DFT results

Task: estimate the MVS result for NiAu₂CuSn₂ in Immm, #71.
Answer: density of states within about 0.2 eV of the Fermi energy 0.400 states/eV per atom

Task: estimate the r²SCAN result for WMnRuAl in F-43m.
Answer: density of states within about 0.2 eV of the Fermi energy 0.190 states/eV per atom and mean magnitude of the group velocity on the Fermi surface 3.228 10⁵ m/s

Q: What does GGA-PBEsol give for Mo₂Ge in P3̄1m, #162?
A: The density of states within about 0.2 eV of the Fermi energy is 0.587 states/eV per atom.

Q: What does GGA-PBEsol give for LuZnGa3 in I4mm (on the lattice of LaZnGa3)?
A: The density of states within about 0.2 eV of the Fermi energy is 0.298 states/eV per atom, the isotropically averaged Drude plasma energy is 5.243 eV, the free-carrier plasma energy in the ab plane is 5.538 eV, the direction-averaged ρλ is 15.67 10⁻¹⁶ Ω m², the in-plane ρλ product is 14.63 10⁻¹⁶ Ω m² and the ρλ along the c-axis is 18.26 10⁻¹⁶ Ω m².

Q: What does SCAN give for MgSc2Hf in P4/mmm?
A: The density of states within about 0.2 eV of the Fermi energy is 0.964 states/eV per atom and the mean magnitude of the group velocity on the Fermi surface is 2.393 10⁵ m/s.

Task: estimate the rVV10 result for CaYSe₂ in R3̄m, #166.
Answer: density of states within about 0.2 eV of the Fermi energy 0.392 states/eV per atom and mean magnitude of the group velocity on the Fermi surface 5.930 10⁵ m/s

Q: What does r²SCAN give for Ti₄Al₃ in P6/mmm, #191 (shear strain of +1.5% between the [11̄00] and [0001] directions)?
A: The density of states within about 0.2 eV of the Fermi energy is 0.534 states/eV per atom, the strain energy is 1.103 meV per atom and the shear stress τ is 1.452 GPa.

Q: What does GGA-PBEsol give for SrAlSi in Cmcm, #63?
A: The density of states within about 0.2 eV of the Fermi energy is 0.509 states/eV per atom, the isotropically averaged Drude plasma energy is 4.314 eV and the direction-averaged ρλ is 16.09 10⁻¹⁶ Ω m².

Q: What does DFT-LDA give for CaRh₂C₂ in Fddd, #70?
A: The density of states within about 0.2 eV of the Fermi energy is 0.456 states/eV per atom.

Q: What does r2SCAN+D3(BJ) give for SrMgCu₂ in R3m, #160?
A: The density of states within about 0.2 eV of the Fermi energy is 0.480 states/eV per atom and the mean magnitude of the group velocity on the Fermi surface is 6.098 10⁵ m/s.

Task: estimate the HSEsol+SOC result for ordered Mg₀.₅Zn₀.₅Zr in P4mm, #99.
Answer: density of states within about 0.2 eV of the Fermi energy 0.611 states/eV per atom and mean magnitude of the group velocity on the Fermi surface 4.125 10⁵ m/s

Q: What does TM give for Al₄ZnGa in P4/mmm, #123 (remark: doubtful)?
A: The density of states within about 0.2 eV of the Fermi energy is 0.367 states/eV per atom.